Simulation summary

Q: What does rev-vdW-DF2//r2SCAN+rVV10 give for bis(ethylcyclopentadienyl)ruthenium adsorbed on a full inhibitor layer of aniline (bound by aniline → C6H6N* + ½ H2; 3.3 per nm²) on Ru(10$\bar{1}$0) (clean surface) (0.92 nm² supercell) (remark: not checked against measurements; crowded by its periodic images; its electronic state is in doubt; r2SCAN+rVV10's magnetism here may be an artefact)?
A: The molecular adsorption energy (negative if bound) is -0.91 eV.

Q: What does rev-vdW-DF2//r2SCAN+rVV10 give for the reaction Ta(NtBu)(NMe2)3 → C10H26N4Ta* + H* (by C-H scission; Ta(NtBu)(NMe2)3 = (tert-butylimido)tris(dimethylamido)tantalum) at a full inhibitor layer of aniline (bound by aniline → C6H6N* + ½ H2; 2.7 per nm²) on W(110) (clean surface) (1.48 nm² supercell) (remark: not checked against measurements; an unconfirmed saddle; the inhibitors move aside, over an unknown barrier)?
A: The transition-state energy (relative to the separated reactants) is 0.40 eV, the activation barrier (from the adsorbed state) is 1.24 eV and the shift of the transition-state energy by the inhibitor (inhibited less uninhibited surface, each at its best site) is 3.78 eV.

Q: What does transition-state theory on ωB97M-V//r2SCAN+rVV10 give for the reaction Hf(NMe2)4 → HfC8H24N4(H)* (in which the surface's O-H bond parts, with what it took from the surface in brackets; Hf(NMe2)4 = tetrakis(dimethylamido)hafnium) at a full inhibitor layer of butanoic acid (bound by nPrCOOH + OH* → C4H7O2* + H2O; 5.0 per nm²) on non-crystalline HfO$_2$ with 6.7 surface OH groups per square nanometer (1.19 nm² surface unit cell, gas-phase pressure of 10 Pa) (remark: not checked against measurements; a higher saddle may lie on the way; a product has no bond to the surface, and might desorb; a surface atom is drawn up, over an unknown barrier; an unconfirmed saddle; one patch of a glass that a learned potential made; the product can fall back, so it assumes a further step that takes 1 s; with estimated vibrations)?
A: The log10 of the net rate per site in s⁻¹, ignoring competing reactions (150 °C) is -50.4, the log10 of the net rate per site in s⁻¹, ignoring competing reactions (250 °C) is -44.8 and the log10 of the net rate per site in s⁻¹, ignoring competing reactions (350 °C) is -40.9.

Task: estimate the transition-state theory on rev-vdW-DF2//r2SCAN+rVV10 result for GaCl3 adsorbed on a full inhibitor layer of aniline (bound by aniline → C6H6N* + ½ H2; 4.5 per nm²), less one molecule per cell, on bare TiN(100) slab (1.78 nm² surface unit cell, gas-phase pressure of 10 Pa) (remark: not checked against measurements; with estimated vibrations).
Answer: log10 of the equilibrium fractional coverage by the intact molecule, ignoring reactions (250 °C) 0.0

Q: What does rev-vdW-DF2//r2SCAN+rVV10 give for the reaction Ru(tmm)(CO)3 → Ru(tmm)(CO)2* + CO (Ru(tmm)(CO)3 = tricarbonyl(trimethylenemethane)ruthenium) at a full inhibitor layer of octylphosphonic acid (bound by OctPO3H2 + OH* → PC8H18O3* + H2O; 4.1 per nm²) on amorphous SiO2 with 4.1 OH per nm² (1.45 nm² cell) (remark: not checked against measurements; from a constrained structure, not a true saddle; one patch of a glass that a learned potential made; the slab has a lower form)?
A: The transition-state energy (relative to the separated reactants) is 6.11 eV, the activation barrier (from the adsorbed state) is 6.61 eV and the shift of the transition-state energy by the inhibitor (inhibited less uninhibited surface, each at its best site) is 5.03 eV.

Q: What does r2SCAN+rVV10 give for the reaction MoCl5 → MoCl4* + Cl* at a full inhibitor layer of bis(dimethylamino)dimethylsilane (bound by SiMe2(NMe2)2 + H* → SiC4H12N* + C2H7N; 2.0 per nm²) on a-MoO$_3$ surface (4.1 OH nm⁻²) representing the native oxide of molybdenum (1.46 nm² supercell) (remark: an unconfirmed saddle; one patch of a glass that a learned potential made)?
A: The reacting Mo-O distance at the transition state (shorter of two) is 1.79 Å, the reacting Mo-O distance at the transition state (longer of two) is 2.01 Å, the reacting Cl-Mo distance at the transition state (shorter of two) is 2.46 Å and the reacting Cl-Mo distance at the transition state (longer of two) is 3.11 Å.

Q: What does transition-state theory on optB88-vdW//r2SCAN+rVV10 give for the reaction HfCp(NMe2)3 → C11H22HfN3* + H* (by C-H scission; HfCp(NMe2)3 = (cyclopentadienyl)tris(dimethylamido)hafnium) at a full inhibitor layer of (dimethylamino)dimethyl(octyl)silane (bound by SiMe2(nOct)(NMe2) → SiC12H28N* + ½ H2; 1.3 per nm²) on Cu(111) (clean surface) (1.48 nm² surface unit cell, gas-phase pressure of 10 Pa) (remark: not checked against measurements; a product has no bond to the surface, and might desorb; the inhibitors move aside, over an unknown barrier; with estimated vibrations)?
A: The log10 of the reverse rate constant in s⁻¹ (250 °C) is 9.9.

Q: What does transition-state theory on HSE06-D3(BJ)//r2SCAN+rVV10 give for the reaction Ru(tmm)(CO)3 → C7H5O3Ru* + H* (by C-H scission, and then H2O leaves to the gas; Ru(tmm)(CO)3 = tricarbonyl(trimethylenemethane)ruthenium) at a full inhibitor layer of butylphosphonic acid (bound by BuPO3H2 → PC4H10O3* + H*; 2.8 per nm²) on wz-CoO(0001) with 5.7 bridging OH nm⁻², as a model of the native oxide on cobalt (1.40 nm² surface unit cell, gas-phase pressure of 10 Pa) (remark: not checked against measurements; from a constrained structure, not a true saddle; the highest top is that of the by-product's leaving; with estimated vibrations)?
A: The log10 of the rate constant of the reaction from the adsorbed state in s⁻¹ (250 °C) is -20.9.

Task: estimate the r2SCAN+rVV10 result for the reaction [C4H11O3Si]H* + MoO2Cl2 → [C4H11O3Si]MoO2Cl* + HCl at a full inhibitor layer of butyltrihydroxysilane (bound by Si(nBu)(OH)3 → SiC4H11O3* + ½ H2; 5.2 per nm²) on Mo(110) (clean surface) (1.54 nm² supercell) (remark: not checked against measurements; from a constrained structure, not a true saddle; the reference layer relaxed to a lower form; the top may be a constrained point on the way into the layer).
Answer: transition-state energy (relative to the separated reactants) 0.52 eV

Q: What does transition-state theory on ωB97M-V//r2SCAN+rVV10 give for the reaction Hf(OtBu)4 → Hf(OtBu)3* + OtBu* (Hf(OtBu)4 = tetrakis(tert-butoxo)hafnium) on Al$_2$O$_3$ (amorphous, 7.2 surface F per nm²) (2.22 nm² surface unit cell, gas-phase pressure of 10 Pa) (remark: r2SCAN+rVV10 missed its lab check on sticking probabilities; a higher saddle may lie on the way; an unconfirmed saddle; includes a rearrangement of the surface; one patch of a glass that a learned potential made; the slab has a lower form; with estimated vibrations)?
A: The Arrhenius activation energy of the reaction from the adsorbed state (250 °C) is 0.25 eV and the log10 of the rate constant of the reaction from the adsorbed state in s⁻¹ (250 °C) is 12.3.